With DFT (PBEsol), we obtain for PbCl2 (space group P21/m) (biaxially strained by +1.5% in the (100) plane) a strain energy of 1.237 meV atom⁻¹ and a mean in-plane normal stress in the tension-positive convention of 0.443 GPa.